First-principles data

Calculations on YMn2Ga2C (P4/mmm) with r2SCAN + spin-orbit coupling yield a MAE per unit volume of 0.092 MJ/m³ and an E_MAE of 0.026 meV per magnetic atom. Calculations on intermetallic TiCo4Al3 (I4/mmm) with r2SCAN + spin-orbit coupling yield a MAE per unit volume of -0.28 MJ/m³ and an E_MAE of -0.042 meV per magnetic atom. Calculations on MnVSe4 (manganese vanadium selenide) (P2/m) with r2SCAN + spin-orbit coupling yield a MAE per unit volume of 0.032 MJ/m³ and an E_MAE of 0.012 meV per magnetic atom. Calculations on intermetallic LiGdPdSn (F-43m) with r2SCAN + spin-orbit coupling yield a MAE per unit volume of -0.56 MJ/m³ and an E_MAE of -0.27 meV per magnetic atom. Calculations on Cr2N (chromium nitride) (P2/c) with r2SCAN + spin-orbit coupling yield a MAE per unit volume of 0.15 MJ/m³ and an E_MAE of 0.015 meV per magnetic atom. Calculations on intermetallic Ni2IrPt (P4/mmm) with r2SCAN + spin-orbit coupling yield a MAE per unit volume of -6.21 MJ/m³ and an E_MAE of -0.99 meV per magnetic atom. Calculations on intermetallic CoPt2 (Immm) with r2SCAN + spin-orbit coupling yield a MAE per unit volume of 6.03 MJ/m³, an E_MAE of 1.6 meV per magnetic atom, an anisotropy field B_a of 20 T, a hardness parameter κ of 3.59 and a theoretical (BH)_max of 117 kJ/m³. With r2SCAN + spin-orbit coupling, we obtain for intermetallic Zr2MnZn (P4/mmm) a MAE per unit volume of -0.28 MJ/m³ and an E_MAE of -0.13 meV per magnetic atom.